When In substituting for Pb in Pb2Bi2Se5 in P-3m1 (1 in 8) is calculated with PBE0 (remark: doubtful: the run may have ended in a false, metastable or unconverged electronic or spin state), the calculated max. energy gap near E$_{F}$ is 0.740 eV, the calculated HOMO-LUMO energy gap ΔE$_{HL}$ is 0.000 eV, the cell spin magnetic moment is 0.500 μ_B and the largest atomic spin magnetic moment is 0.146 μ_B.
When La$_{3}$RuSn in P2$_{1}$/m is calculated with PBEsol, the ΔH$_{f}$ is -0.5 eV per atom.
We ran SG4 on a Pb substitutional on Si (8-fold site) in Nb$_{5}$Si$_{4}$ in P6$_{3}$/mcm (1-in-16 replacement) and found that its DOS near E$_{F}$ (about ±0.4 eV) is 0.585 states/eV per atom.
We ran PET-OMat-S (machine-learned potential) on the (10-10) facet of Al$_{3}$Hf$_{2}$Ir in P6$_{3}$/mmc (thickness t = 9.0 Å) and found that its γ$_{surf}$ is 1.6 J/m².
We ran optPBE-vdW on CoFe$_{6}$Mn$_{6}$Ni$_{2}$ in Cm (remark: doubtful) and found that its magnetic moment per atom is 0.1 μB per atom.
When As$_{2}$GaInORb$_{2}$ in Cm is calculated with r2SCAN, the B$_{0}$ is 31 GPa.
When a neutral Pd antisite on the Te site in Pd$_{7}$Te in Fm-3m (periodic cell with 32 atoms) is calculated with SG4, the DOS near E$_{F}$ (about ±0.4 eV) is 1.362 states/eV per atom.
We ran MACE-MPA-0 (machine-learned potential) on BBr$_{3}$Cl$_{2}$Sc$_{4}$ in C2/m and found that its volume is 23 Å³ per atom.
When the (10-11) facet of AlB2-type B$_{2}$Ta in P6/mmm (thickness t = 12.4 Å) is calculated with HISS, the electron work function is 4.4 eV. As measured, B2Ta (P6/mmm) has a work function of 4.09 eV (298 K).
When the (1 0 0) facet of CdK$_{2}$S$_{4}$Sn in C2 (thickness t = 7.1 Å) is calculated with PBEsol, the calculated VBM–CBM gap is 1.9 eV. Experimentally, bulk CdK2S4Sn (monoclinic) has a band gap of 2.2 eV.
When AgAuMgTi in F-43m is calculated with MACE-MPA-0 (machine-learned potential), the B$_{0}$ is 95 GPa.
We ran optPBE-vdW on a Mn substitutional on Co (site 2 of 9) in Co$_{9}$IrRu$_{4}$ in P3m1 (with 2.78% manganese) (remark: doubtful) and found that its DOS near E$_{F}$ (about ±0.4 eV) is 1.167 states/eV per atom, its spin polarization P close to the Fermi level is -14.74 %, its cell spin magnetic moment is 42.7 μ_B and its largest atomic spin magnetic moment is 2.328 μ_B.